Relaxed structures from a DFT study of interstitial O near the interface of HfO2/SiO2 on Si0.5Ge0.5(001) strained to Si

They can include metastable forms and reference structures, such as a clean host or a free molecule. Learned potentials proposed many of the starting structures, and made any amorphous part.

A periodic cell (Ge40H4Hf33O131Si82, charge -1, net moment 1 μB), relaxed in r2SCAN:
290
Lattice="10.8885 0 0 0 10.8885 0 1.0953 -0.3708 38.3968" pbc="T T T"
O 8.286 8.129 0.01
Si 9.445 9.265 0.133
Si 4.027 3.874 0.153
Si 1.97 7.052 0.244
Si 4.043 9.421 0.217
Si 1.6 1.745 0.257
Si 7.197 6.967 0.337
Si 7.482 1.792 0.418
Si 9.128 3.595 0.413
Si 0.196 8.112 1.42
Si 2.831 0.088 1.463
Si 5.643 2.743 1.508
Ge 5.589 8.209 1.547
Si 8.468 0.032 1.58
Si 8.319 5.399 1.634
Si 3.028 5.494 1.589
Ge 0.075 2.785 1.68
Si 4.249 1.384 2.875
Si 9.752 6.784 2.902
Ge 1.549 9.509 2.852
Ge 6.955 4.061 3.017
Ge 1.549 4.192 2.986
Ge 7.007 9.592 2.956
Ge 9.759 1.299 3.113
Ge 4.317 6.829 3.06
Si 5.583 0.062 4.335
Si 2.913 2.718 4.307
Si 8.401 8.158 4.3
Si 8.364 2.725 4.422
Si 11.01 5.476 4.395
Si 2.901 8.239 4.375
Ge 5.683 5.438 4.48
Ge 0.276 10.821 4.454
Ge 1.486 6.846 5.723
Si 4.259 9.627 5.746
Ge 1.591 1.414 5.82
Ge 6.997 1.35 5.771
Ge 4.208 4.049 5.77
Si 9.721 4.074 5.805
Ge 7.104 6.858 5.814
Ge 9.672 9.517 5.794
O 4.217 6.918 6.204
Si 3.187 5.8 7.044
Si 5.337 7.942 7.046
Si 2.954 0.042 7.21
Si 8.331 -0.005 7.224
Ge 5.618 2.724 7.207
Si 11.086 2.766 7.234
Si 8.41 5.447 7.215
Ge 11.052 8.16 7.238
Ge 1.707 4.247 8.419
Ge 6.911 9.401 8.449
Si 9.706 1.363 8.562
Ge 6.994 4.12 8.62
Ge 1.59 9.542 8.614
Ge 4.274 1.38 8.665
Ge 9.701 6.8 8.681
Si 4.295 6.806 8.873
Ge 5.726 -0.024 10.005
Si 11.017 -0.015 9.972
Si 8.353 2.697 9.983
Si 2.934 2.861 9.976
Ge 11.151 5.406 10.024
Si 8.329 8.23 10.02
Si 5.647 5.415 10.134
Si 2.925 8.202 10.103
Ge 1.569 1.391 11.227
Ge 9.652 4.089 11.392
Ge 7.026 6.825 11.442
Si 9.682 9.541 11.446
Ge 7.032 1.38 11.495
Si 4.299 4.08 11.503
Ge 1.556 6.848 11.476
Ge 4.322 9.565 11.45
Si 2.938 0.128 12.681
Ge 11.054 2.646 12.705
Si 2.976 5.51 12.846
Si 11.04 8.199 12.841
Si 8.344 -0.044 12.925
Si 5.636 2.725 12.915
Si 8.353 5.476 12.854
Ge 5.676 8.179 12.936
Ge 1.553 4.069 14.034
Ge 1.629 9.62 14.05
Si 4.261 1.319 14.212
Si 9.715 6.827 14.224
Ge 9.757 1.295 14.263
Ge 6.988 4.128 14.323
Ge 4.211 6.877 14.395
Ge 7.039 9.53 14.497
Si 2.642 2.515 15.398
Si 10.922 5.218 15.39
Si 0.556 0.2 15.532
Si 8.719 2.987 15.51
Si 3.269 8.786 15.547
Si 5.061 10.43 15.555
Si 5.853 5.772 15.665
Si 8.254 7.837 15.793
O 1.573 1.407 15.966
O 9.833 4.108 15.999
O 7.05 6.786 16.125
H 0.799 5.839 16.494
O 3.095 3.318 16.745
O 8.174 2.223 16.852
O 11.208 10.276 16.948
H 5.294 0.006 16.955
O 2.494 8.674 17.028
O 5.132 5.404 17.083
O 8.939 8.078 17.285
Si 1.296 9.368 17.888
Si 2.617 3.373 18.285
O 6.494 3.556 18.296
O 10.05 5.906 18.349
Si 7.881 2.724 18.355
O 1.092 3.967 18.412
Si 5.324 4.653 18.483
Si 9.808 7.499 18.529
O 11.243 8.244 18.58
O 2.707 1.889 18.903
O 9.253 3.462 18.857
O 3.838 4.204 18.992
Si 10.53 4.486 18.982
O 1.981 10.247 19.068
O 7.486 1.49 19.3
O 5.943 5.596 19.651
Si 2.094 0.762 19.864
O 9.021 7.742 19.965
O 0.597 1.296 20.234
O 6.699 10.07 20.321
Si 7.564 0.545 20.588
O 10.763 4.735 20.558
O 9.159 0.257 20.785
Si 6.409 5.192 21.148
O 2.961 0.594 21.216
Si 10.42 1.04 21.393
O 7.856 4.538 21.414
Si 9.223 7.993 21.556
Hf 6.028 8.799 21.645
O 5.313 4.153 21.783
O 6.409 6.663 21.858
O 10.392 8.956 21.923
O 7.104 1.213 21.979
O 3.282 5.761 21.996
O 10.056 2.421 22.243
Hf 9.746 4.469 22.156
O 4.174 8.235 22.215
O 9.351 6.584 22.414
O 7.885 8.573 22.391
O 2.872 3.148 22.508
Si 3.914 4.368 22.528
O 1.576 7.698 22.483
O 11.076 0.285 22.672
Si 3.04 7.188 22.701
O 5.421 10.279 22.907
Hf 3.173 1.038 23.125
O 11.318 4.818 23.479
Hf 0.719 9.237 23.456
O 2.612 9.956 23.622
Hf 7.612 6.641 23.668
Hf 6.605 0.852 23.865
O 4.93 1.963 23.914
O 1.615 1.815 24.072
O 6.497 5.012 24.149
O 3.865 4.605 24.185
Hf 10.46 1.541 24.293
O 8.434 1.983 24.339
O 8.886 4.87 24.286
O 3.374 7.21 24.376
O 5.908 7.621 24.375
Hf 1.87 3.83 24.505
Hf 4.466 9.197 24.455
O 11.491 7.831 24.991
Hf 10.457 6.036 25.064
O 8.761 7.46 25.12
O 10.657 10.599 25.063
O 6.247 10.15 25.221
Hf 7.529 3.61 25.339
Hf 5.067 5.927 25.313
O 3.744 0.34 25.385
O 11.024 3.077 25.59
O 1.407 5.483 25.798
O 6.607 1.673 25.877
Hf 4.57 2.201 26.052
O 2.744 3.011 26.23
O 5.615 4.014 26.257
Hf 2.184 7.319 26.339
O 3.743 8.776 26.359
O 6.729 6.273 26.648
O 3.788 6.026 26.835
O 9.818 5.998 26.938
O 8.626 9.772 26.853
Hf 6.841 -0.242 27.087
Hf 8.325 7.589 27.114
Hf 10.546 10.418 27.119
O 1.48 0.774 27.169
O 8.025 3.76 27.229
O 1.308 9.12 27.196
Hf 3.045 10.475 27.233
O 9.949 1.451 27.356
Hf 0.966 2.714 27.488
O 4.72 0.887 27.677
O 6.516 8.815 27.878
Hf 6.538 4.915 28.217
O 9.999 7.95 28.346
O 1.978 6.908 28.398
O 7.294 1.135 28.517
O 10.417 3.915 28.524
O 2.267 3.794 28.643
Hf 8.905 2.496 28.702
O 4.932 3.667 28.773
Hf 3.407 5.471 28.821
O 8.049 6.175 28.871
Hf 9.982 5.854 29.08
O 5.253 6.386 29.17
O 2.795 9.728 29.194
O 10.646 10.336 29.198
Hf 0.86 8.512 29.307
Hf 5.626 1.883 29.532
O 0.952 1.868 29.661
O 7.327 3.472 29.723
Hf 5.787 8.327 29.711
O 5.442 10.489 29.983
O 3.754 1.51 30.211
O 11.099 6.934 30.433
Hf 2.382 2.97 30.525
O 9.31 1.887 30.592
O 2.936 5.109 30.703
O 7.406 8.195 30.681
Hf 3.639 10.367 30.845
Hf 10.927 0.491 30.91
O 9.562 4.675 31.047
O 4.424 8.471 31.202
O 0.936 9.361 31.211
O 5.869 2.516 31.554
Hf 7.954 3.25 31.719
O 1.971 0.859 31.915
O 1.073 3.689 31.966
Si 10.596 4.506 32.271
Si 7.733 8.399 32.251
O 3.518 3.376 32.394
O 7.091 4.936 32.376
O 9.194 7.837 32.512
Hf 11.187 7.87 32.475
O 9.899 0.095 32.59
O 2.414 7.212 32.576
O 7.484 9.949 32.609
Si 4.854 2.601 32.835
Hf 2.534 5.183 32.787
O 7.819 1.699 32.926
O 11.255 5.813 32.94
O 3.231 9.836 33.009
O 6.518 7.591 33.067
Si 8.422 0.243 33.231
O 4.288 1.108 33.181
Si 2.771 0.475 33.306
O 4.743 5.943 33.252
Hf 4.074 7.95 33.284
O 9.765 3.587 33.358
Si 6.393 5.936 33.403
O 5.467 3.318 34.161
O 11.207 8.729 34.251
O 1.945 0.775 34.618
O 2.462 5.201 34.738
O 8.265 0.059 34.847
O 7.205 5.833 34.809
Si 9.996 3.43 35.03
O 3.434 7.612 35.129
O 11.527 2.88 35.341
O 8.798 2.5 35.542
O 9.274 7.463 35.539
O 3.504 2.543 35.612
O 9.656 4.912 35.557
Si 1.974 1.959 35.745
Si 5.131 2.804 35.698
Si 10.767 8.142 35.688
O 6.211 1.569 35.827
Si 8.505 6.055 35.778
Si 2.458 6.45 35.769
Si 7.822 1.233 35.87
O 11.837 6.977 36.024
O 5.459 3.812 36.932
O 10.826 9.218 36.926
O 1.881 1.266 37.198
O 2.878 5.879 37.224
O 7.887 5.968 37.269
O 8.179 0.758 37.355
H 5.752 9.584 37.365
H 10.714 3.587 37.463
O 4.023 7.927 38.178
O 3.927 2.402 38.358

A periodic cell (Ge40H4Hf33O131Si82, charge -2), relaxed in r2SCAN:
290
Lattice="10.8885 0 0 0 10.8885 0 1.0953 -0.3708 38.3968" pbc="T T T"
O 8.302 8.147 0.002
Si 4.03 3.898 0.142
Si 9.453 9.295 0.122
Si 1.972 7.089 0.237
Si 4.034 9.467 0.22
Si 1.596 1.774 0.256
Si 7.196 7 0.325
Si 7.483 1.83 0.426
Si 9.12 3.635 0.425
Si 0.192 8.136 1.421
Si 2.83 0.128 1.474
Si 5.639 2.79 1.518
Ge 5.601 8.261 1.526
Si 8.483 0.065 1.563
Si 8.282 5.431 1.644
Si 3.028 5.518 1.566
Ge 0.076 2.823 1.671
Si 4.244 1.439 2.875
Si 9.72 6.821 2.885
Ge 1.524 9.56 2.862
Ge 7.018 9.635 2.938
Ge 1.554 4.23 2.972
Ge 4.314 6.873 3.02
Ge 9.75 1.346 3.107
Ge 6.922 4.114 3.059
Si 5.565 0.085 4.293
Si 2.929 2.787 4.293
Si 10.984 5.504 4.345
Si 8.38 8.187 4.278
Si 2.905 8.265 4.315
Si 8.351 2.758 4.413
Ge 0.255 -0.015 4.459
Ge 5.634 5.52 4.493
Ge 1.467 6.899 5.652
Si 4.247 9.635 5.707
Ge 6.952 1.393 5.76
Ge 1.624 1.462 5.802
Ge 4.183 4.141 5.806
Si 9.704 4.12 5.795
Ge 7.065 6.908 5.837
Ge 9.648 9.535 5.78
Si 2.773 5.565 7.063
Si 5.58 8.297 7.096
Si 8.334 0.043 7.173
Si 2.954 0.051 7.177
Ge 5.609 2.778 7.21
Si 11.057 2.758 7.191
Si 8.388 5.458 7.219
Ge 11.043 8.191 7.197
Si 4.037 7.047 8.332
Si 9.73 1.348 8.555
Ge 4.275 1.388 8.639
Ge 7.11 4.02 8.645
Ge 1.579 4.141 8.564
Ge 7.006 9.542 8.581
Ge 1.536 9.615 8.571
Ge 9.706 6.814 8.653
O 4.848 5.963 9.219
Ge 5.683 0.029 10.049
Si 10.995 -0.019 9.969
Si 8.421 2.621 10.008
Si 2.973 2.821 10.002
Si 2.883 8.248 9.954
Si 8.353 8.188 10.034
Ge 11.093 5.44 10.063
Si 5.83 5.193 10.239
Ge 1.575 1.36 11.237
Ge 9.661 4.049 11.431
Ge 1.623 6.851 11.426
Ge 4.309 9.5 11.408
Ge 7.067 1.356 11.539
Ge 7.06 6.781 11.476
Si 9.69 9.521 11.454
Si 4.344 3.987 11.578
Si 2.95 0.07 12.661
Ge 11.075 2.613 12.72
Si 3.008 5.484 12.82
Si 11.067 8.165 12.816
Si 8.358 -0.101 12.939
Si 8.379 5.437 12.886
Ge 5.673 8.144 12.919
Si 5.656 2.647 12.986
Ge 1.582 4.052 14.023
Ge 1.626 9.598 14.051
Si 4.252 1.245 14.233
Si 9.747 6.802 14.226
Ge 9.753 1.265 14.265
Ge 6.997 4.098 14.352
Ge 4.209 6.851 14.39
Ge 7.041 9.493 14.496
Si 2.646 2.482 15.394
Si 10.949 5.189 15.389
Si 0.548 0.175 15.533
Si 8.737 2.961 15.519
Si 3.255 8.75 15.55
Si 5.051 10.367 15.568
Si 5.85 5.749 15.666
Si 8.269 7.804 15.782
O 1.544 1.403 15.954
O 9.864 4.073 15.994
O 7.058 6.758 16.107
H 0.831 5.8 16.494
O 3.1 3.284 16.74
O 8.199 2.189 16.857
H 5.291 -0.06 16.968
O 2.482 8.633 17.029
O 11.217 10.256 16.952
O 5.126 5.403 17.087
O 8.947 8.048 17.273
Si 1.298 9.346 17.9
O 6.504 3.546 18.25
Si 2.622 3.338 18.284
O 10.065 5.88 18.333
Si 7.884 2.704 18.354
O 1.098 3.937 18.413
Si 5.329 4.631 18.478
Si 9.81 7.47 18.527
O 11.239 8.224 18.583
O 2.716 1.853 18.894
O 9.256 3.443 18.853
O 3.846 4.173 18.982
Si 10.537 4.463 18.987
O 1.991 10.223 19.072
O 7.461 1.483 19.299
O 5.951 5.563 19.648
Si 2.112 0.738 19.881
O 9.015 7.705 19.954
O 0.615 1.278 20.24
O 6.707 10.042 20.298
Si 7.574 0.514 20.573
O 10.762 4.722 20.558
O 9.177 0.241 20.721
O 2.979 0.581 21.227
Si 6.41 5.17 21.154
Si 10.415 1.022 21.38
O 7.856 4.512 21.407
Si 9.224 7.97 21.546
Hf 6.025 8.784 21.64
O 5.311 4.135 21.784
O 6.412 6.643 21.852
O 10.403 8.929 21.887
O 7.145 1.17 21.974
O 3.284 5.737 22.011
O 10.047 2.404 22.221
Hf 9.745 4.45 22.164
O 4.165 8.213 22.173
O 9.349 6.565 22.407
O 7.891 8.556 22.377
O 2.872 3.132 22.51
Si 3.917 4.346 22.543
O 1.572 7.675 22.477
O 11.035 0.258 22.669
Si 3.041 7.175 22.694
O 5.444 10.248 22.895
Hf 3.186 1.037 23.155
Hf 0.715 9.221 23.442
O 11.311 4.8 23.477
O 2.602 9.94 23.603
Hf 7.608 6.636 23.668
Hf 6.632 0.831 23.865
O 4.981 1.96 23.873
O 1.586 1.8 24.061
O 3.872 4.575 24.202
O 6.485 5.01 24.151
Hf 10.447 1.527 24.291
O 8.43 1.99 24.328
O 8.875 4.865 24.282
O 3.374 7.204 24.367
O 5.902 7.619 24.356
Hf 1.866 3.805 24.513
Hf 4.455 9.202 24.455
O 11.482 7.823 24.979
Hf 10.453 6.026 25.06
O 8.756 7.463 25.11
O 10.652 10.589 25.064
O 6.22 10.144 25.231
O 3.727 0.347 25.343
Hf 7.507 3.601 25.336
Hf 5.059 5.934 25.314
O 11.005 3.073 25.588
O 1.4 5.483 25.792
O 6.6 1.676 25.87
Hf 4.536 2.216 25.988
O 2.706 3.02 26.261
O 5.604 4.031 26.28
Hf 2.168 7.324 26.34
O 3.728 8.772 26.354
O 6.714 6.294 26.641
O 3.776 6.037 26.838
O 8.597 9.791 26.849
O 9.814 6.009 26.934
Hf 6.78 -0.229 27.094
Hf 8.309 7.617 27.103
Hf 10.519 10.418 27.115
O 1.458 0.781 27.179
O 8.014 3.774 27.222
O 1.288 9.127 27.187
Hf 3.041 10.495 27.206
O 9.932 1.458 27.356
Hf 0.949 2.72 27.486
O 4.731 0.902 27.658
O 6.525 8.804 27.884
Hf 6.52 4.933 28.207
O 9.988 7.974 28.331
O 1.951 6.913 28.395
O 7.286 1.146 28.522
O 10.397 3.926 28.527
Hf 8.883 2.507 28.687
O 2.235 3.817 28.656
O 4.894 3.735 28.82
Hf 3.402 5.481 28.822
O 8.039 6.19 28.865
Hf 9.97 5.87 29.06
O 5.241 6.414 29.171
O 2.773 9.736 29.179
O 10.628 10.349 29.203
Hf 0.85 8.528 29.293
Hf 5.598 1.905 29.483
O 0.936 1.882 29.672
O 7.305 3.489 29.709
Hf 5.784 8.343 29.704
O 5.42 10.494 29.962
O 3.736 1.521 30.196
O 11.072 6.959 30.432
Hf 2.37 2.987 30.519
O 9.288 1.901 30.59
O 2.911 5.141 30.71
O 7.401 8.226 30.687
Hf 3.617 10.377 30.822
Hf 10.91 0.508 30.902
O 9.545 4.682 31.054
O 4.411 8.486 31.202
O 0.935 9.378 31.208
O 5.858 2.525 31.54
Hf 7.932 3.259 31.696
O 1.962 0.875 31.914
O 1.064 3.701 31.97
Si 10.584 4.517 32.27
Si 7.723 8.424 32.255
O 3.512 3.396 32.387
O 7.082 4.95 32.373
O 9.182 7.863 32.525
Hf 11.176 7.885 32.455
O 9.888 0.116 32.595
O 2.4 7.229 32.578
O 7.471 9.971 32.63
Si 4.848 2.619 32.82
Hf 2.519 5.199 32.777
O 7.809 1.726 32.937
O 11.243 5.827 32.936
O 3.228 9.856 33.01
O 6.509 7.61 33.066
Si 8.414 0.269 33.237
O 4.28 1.134 33.192
Si 2.766 0.494 33.3
O 4.736 5.961 33.251
Hf 4.066 7.97 33.266
O 9.766 3.6 33.37
Si 6.385 5.955 33.395
O 5.456 3.34 34.151
O 11.208 8.746 34.241
O 1.94 0.798 34.616
O 2.456 5.222 34.739
O 7.202 5.854 34.803
O 8.267 0.09 34.859
Si 9.991 3.455 35.032
O 3.431 7.639 35.125
O 11.518 2.9 35.362
O 9.271 7.49 35.538
O 8.792 2.533 35.562
O 3.496 2.568 35.618
O 9.655 4.939 35.562
Si 1.969 1.978 35.742
Si 5.123 2.828 35.684
Si 10.768 8.164 35.675
O 6.201 1.592 35.821
Si 8.502 6.081 35.768
Si 2.457 6.477 35.757
Si 7.813 1.265 35.873
O 11.833 7 36.028
O 5.457 3.834 36.922
O 10.829 9.243 36.916
O 1.882 1.282 37.199
O 2.881 5.917 37.22
O 7.881 6 37.262
O 8.149 0.802 37.369
H 5.738 9.641 37.372
H 10.692 3.674 37.484
O 4.014 7.976 38.178
O 3.933 2.419 38.357

A periodic cell (Ge40H4Hf33O131Si82, charge -2), relaxed in r2SCAN:
290
Lattice="10.8885 0 0 0 10.8885 0 1.0953 -0.3708 38.3968" pbc="T T T"
O 8.365 8.145 0.024
Si 9.511 9.298 0.129
Si 4.073 3.888 0.152
Si 2.047 7.088 0.231
Si 4.109 9.462 0.236
Si 1.643 1.762 0.271
Si 7.535 1.843 0.43
Si 9.171 3.643 0.438
Si 7.263 6.995 0.35
Si 0.281 8.144 1.399
Si 2.885 0.112 1.491
Si 5.691 2.799 1.53
Ge 5.665 8.254 1.549
Si 8.543 0.079 1.55
Si 3.072 5.506 1.578
Ge 0.127 2.826 1.68
Si 8.356 5.436 1.681
Si 4.301 1.433 2.882
Si 9.869 6.803 2.879
Ge 1.593 9.536 2.889
Ge 7.095 9.645 2.931
Ge 1.606 4.216 2.999
Ge 4.365 6.86 3.031
Ge 9.799 1.348 3.112
Ge 6.956 4.132 3.078
Si 8.542 8.22 4.193
Si 5.628 0.074 4.293
Si 2.984 2.77 4.31
Si 8.391 2.763 4.412
Si 0.198 5.503 4.413
Si 2.963 8.232 4.36
Ge 0.32 -0.011 4.455
Ge 5.679 5.54 4.533
Ge 7.248 6.957 5.694
Si 4.309 9.626 5.713
Ge 1.672 1.443 5.827
Ge 7.003 1.39 5.755
Ge 4.216 4.128 5.833
Si 9.731 4.115 5.808
Ge 1.595 6.853 5.78
Ge 9.734 9.536 5.787
Si 5.877 8.397 6.963
Si 2.995 0.009 7.197
Si 8.404 0.067 7.152
Ge 5.625 2.745 7.202
Si 11.031 2.711 7.189
Si 2.796 5.406 7.237
Si 8.396 5.481 7.195
Ge 11.093 8.175 7.227
O 5.203 7.186 7.807
Ge 4.269 1.386 8.65
Si 9.696 1.376 8.573
Ge 1.481 4.041 8.616
Ge 6.983 4.146 8.618
Ge 1.599 9.566 8.614
Ge 7.082 9.627 8.575
Ge 9.7 6.817 8.655
Si 4.072 6.554 8.797
Si 10.967 -0.052 9.954
Ge 5.671 0.019 10.043
Si 8.334 2.699 9.96
Si 2.912 2.767 10.022
Si 2.91 8.161 10.022
Si 8.323 8.192 10.018
Si 5.523 5.308 10.127
Ge 11.054 5.429 10.081
Ge 1.51 1.321 11.254
Ge 9.595 4.054 11.424
Ge 6.925 6.788 11.382
Ge 4.293 9.501 11.424
Si 9.641 9.523 11.448
Ge 7.03 1.388 11.512
Ge 1.558 6.842 11.47
Si 4.245 4.006 11.558
Si 2.903 0.051 12.664
Ge 11.013 2.613 12.714
Si 8.263 5.455 12.813
Si 11 8.177 12.826
Si 8.318 -0.076 12.921
Si 5.592 2.675 12.947
Si 2.94 5.478 12.851
Ge 5.644 8.151 12.93
Ge 1.511 4.047 14.038
Ge 1.581 9.587 14.061
Si 4.202 1.261 14.207
Si 9.646 6.798 14.176
Ge 9.709 1.266 14.274
Ge 6.935 4.112 14.324
Ge 4.169 6.857 14.394
Ge 7.005 9.515 14.493
Si 2.604 2.486 15.39
Si 10.858 5.201 15.358
Si 0.512 0.176 15.538
Si 8.672 2.97 15.499
Si 5.005 10.386 15.549
Si 3.221 8.757 15.553
Si 5.81 5.757 15.665
Si 8.224 7.814 15.774
O 1.514 1.399 15.96
O 9.784 4.091 15.987
O 7.007 6.778 16.111
H 0.723 5.858 16.45
O 3.079 3.279 16.735
O 8.128 2.207 16.841
H 5.25 -0.033 16.945
O 2.457 8.639 17.038
O 11.184 10.257 16.957
O 5.104 5.389 17.088
O 8.926 8.038 17.26
Si 1.269 9.348 17.903
Si 2.597 3.34 18.277
O 6.473 3.544 18.295
O 10.034 5.877 18.341
Si 7.854 2.703 18.352
O 1.072 3.94 18.392
Si 5.3 4.636 18.489
Si 9.783 7.469 18.522
O 11.212 8.223 18.583
O 9.236 3.432 18.838
O 2.69 1.857 18.893
O 3.813 4.179 18.983
Si 10.513 4.457 18.978
O 1.961 10.226 19.077
O 7.457 1.466 19.288
O 5.917 5.578 19.655
Si 2.09 0.741 19.881
O 8.993 7.712 19.953
O 0.596 1.283 20.246
O 6.695 10.04 20.304
Si 7.56 0.514 20.574
O 10.748 4.702 20.55
O 9.161 0.237 20.737
O 2.962 0.583 21.225
Si 6.402 5.173 21.151
Si 10.401 1.021 21.389
O 7.85 4.514 21.395
Si 9.215 7.971 21.544
Hf 6.02 8.781 21.644
O 5.309 4.134 21.787
O 6.41 6.642 21.858
O 10.4 8.923 21.888
O 7.126 1.178 21.971
O 3.281 5.736 22.014
O 10.037 2.403 22.231
Hf 9.736 4.449 22.161
O 4.161 8.213 22.182
O 9.341 6.563 22.403
O 7.886 8.557 22.383
O 2.87 3.132 22.513
Si 3.916 4.345 22.546
O 1.569 7.672 22.483
O 11.026 0.255 22.675
Si 3.038 7.173 22.7
O 5.438 10.248 22.899
Hf 3.182 1.032 23.151
Hf 0.71 9.219 23.444
O 11.307 4.798 23.475
O 2.598 9.939 23.607
Hf 7.606 6.635 23.671
Hf 6.627 0.831 23.864
O 4.972 1.957 23.88
O 1.587 1.797 24.061
O 3.87 4.576 24.204
O 6.485 5.007 24.154
Hf 10.446 1.525 24.297
O 8.428 1.985 24.333
O 8.874 4.863 24.284
O 3.373 7.202 24.373
O 5.901 7.617 24.362
Hf 1.864 3.804 24.511
Hf 4.454 9.2 24.459
O 11.481 7.822 24.984
Hf 10.454 6.024 25.061
O 8.758 7.46 25.112
O 10.657 10.587 25.071
O 6.223 10.142 25.232
Hf 7.508 3.599 25.34
Hf 5.06 5.93 25.318
O 3.73 0.341 25.351
O 11.008 3.071 25.591
O 1.402 5.48 25.791
O 6.599 1.674 25.872
Hf 4.538 2.21 25.996
O 2.709 3.018 26.257
O 5.605 4.026 26.284
Hf 2.17 7.32 26.342
O 3.732 8.767 26.359
O 6.721 6.288 26.645
O 3.777 6.033 26.841
O 9.819 6.006 26.937
O 8.604 9.788 26.852
Hf 6.786 -0.233 27.095
Hf 8.316 7.613 27.106
Hf 10.525 10.415 27.121
O 1.466 0.778 27.186
O 8.019 3.769 27.226
O 1.295 9.123 27.193
Hf 3.048 10.488 27.213
O 9.942 1.455 27.361
Hf 0.958 2.717 27.489
O 4.737 0.9 27.664
O 6.535 8.799 27.888
Hf 6.529 4.929 28.212
O 9.996 7.97 28.334
O 1.955 6.907 28.398
O 7.295 1.144 28.522
O 10.406 3.923 28.53
Hf 8.893 2.504 28.693
O 2.248 3.813 28.658
O 4.906 3.729 28.827
Hf 3.41 5.48 28.826
O 8.047 6.187 28.87
Hf 9.979 5.868 29.063
O 5.251 6.411 29.174
O 2.783 9.729 29.186
O 10.638 10.346 29.21
Hf 0.859 8.525 29.298
Hf 5.611 1.901 29.491
O 0.951 1.879 29.68
O 7.319 3.487 29.717
Hf 5.802 8.337 29.711
O 5.434 10.487 29.965
O 3.751 1.514 30.205
O 11.081 6.956 30.437
Hf 2.388 2.983 30.523
O 9.301 1.895 30.594
O 2.925 5.137 30.714
O 7.418 8.222 30.699
Hf 3.631 10.37 30.828
Hf 10.925 0.505 30.909
O 9.563 4.676 31.061
O 4.429 8.48 31.207
O 0.951 9.374 31.213
O 5.877 2.521 31.548
Hf 7.949 3.255 31.705
O 1.979 0.869 31.924
O 1.084 3.695 31.975
Si 10.604 4.51 32.276
Si 7.744 8.422 32.266
O 3.533 3.394 32.391
O 7.111 4.945 32.398
O 9.204 7.862 32.535
Hf 11.197 7.879 32.461
O 9.908 0.115 32.605
O 2.423 7.223 32.581
O 7.492 9.969 32.641
Si 4.867 2.616 32.829
Hf 2.538 5.194 32.783
O 7.828 1.723 32.947
O 11.264 5.821 32.939
O 3.25 9.852 33.014
O 6.533 7.607 33.081
Si 8.435 0.268 33.248
O 4.298 1.132 33.202
Si 2.786 0.489 33.308
O 4.763 5.958 33.266
Hf 4.089 7.964 33.27
O 9.794 3.591 33.378
Si 6.412 5.952 33.417
O 5.477 3.337 34.16
O 11.24 8.733 34.249
O 1.966 0.791 34.63
O 2.477 5.219 34.744
O 7.229 5.858 34.828
O 8.293 0.09 34.871
Si 10.02 3.449 35.04
O 3.453 7.64 35.128
O 11.544 2.889 35.379
O 8.816 2.535 35.57
O 3.521 2.568 35.63
O 9.689 4.936 35.564
O 9.303 7.487 35.555
Si 5.148 2.825 35.695
Si 10.802 8.158 35.686
O 6.226 1.589 35.828
Si 1.998 1.969 35.758
Si 8.537 6.077 35.786
Si 2.487 6.473 35.764
Si 7.838 1.267 35.883
O 11.865 6.993 36.047
O 5.489 3.832 36.931
O 10.87 9.244 36.919
O 1.922 1.272 37.215
O 2.933 5.914 37.219
O 7.942 5.988 37.291
O 8.178 0.815 37.381
H 5.822 9.653 37.4
H 10.738 3.704 37.502
O 4.117 7.952 38.171
O 3.991 2.392 38.363
